r2SCAN run on ordered PbSi0.5Ge1.5 (Cm), at 2 GPa finished: density of states within about 0.2 eV of the Fermi level = 0.068 states/eV per atom
LDA+SOC run on Al2CuTa (P4/mmm), on the lattice of TaCuGa2 finished: density of states within about 0.2 eV of the Fermi level = 0.263 states/eV per atom, mean Fermi velocity = 6.203 10⁵ m/s
TM run on Sc2Se (P4/nmm), on the lattice of Sc2S finished: density of states within about 0.2 eV of the Fermi level = 0.758 states/eV per atom
MS-B86bl run on PtBaN (P42/mmc) finished: density of states within about 0.2 eV of the Fermi level = 0.282 states/eV per atom
PBEsol run on ZnIrTa (Imm2), on the lattice of TaIrAu finished: density of states within about 0.2 eV of the Fermi level = 0.709 states/eV per atom, mean Fermi velocity = 3.800 10⁵ m/s, Drude plasma energy (mean over directions) = 4.506 eV, resistivity times mean free path, ρλ (mean over directions) = 10.62 10⁻¹⁶ Ω m²
PBEsol run on AuWTi (P-3m1) finished: density of states within about 0.2 eV of the Fermi level = 0.870 states/eV per atom, shear modulus (Hill average) = 68.86 GPa, Young's modulus (Hill average) = 185.7 GPa, elastic constant C11 = 361.9 GPa, elastic constant C12 = 176.2 GPa, elastic constant C13 = 115.0 GPa
HISS run on Cr5Ti (C2/m) finished: density of states within about 0.2 eV of the Fermi level = 0.416 states/eV per atom
HSEsol run on omega-Nb (P6/mmm), +3% uniaxial strain along [1-100], other dimensions held finished: density of states within about 0.2 eV of the Fermi level = 0.843 states/eV per atom, mean Fermi velocity = 5.461 10⁵ m/s, energy relative to the unstrained cell = 13.61 meV/atom, uniaxial stress, positive in tension = 7.987 GPa
HSE06 run on Al6AgLa (P4/mmm), on the lattice of SrAgAl6 finished: density of states within about 0.2 eV of the Fermi level = 0.221 states/eV per atom
HSE06 run on AlWO4 (Cmmm), +3.6% biaxial strain in the (010) plane finished: density of states within about 0.2 eV of the Fermi level = 0.066 states/eV per atom, energy relative to the unstrained cell = 45.45 meV/atom, mean in-plane stress, positive in tension = 18.89 GPa
WC run on InCuTiZr (P4mm) finished: density of states within about 0.2 eV of the Fermi level = 0.858 states/eV per atom
TM run on RuSc2Mg3 (P4/mmm) finished: density of states within about 0.2 eV of the Fermi level = 0.440 states/eV per atom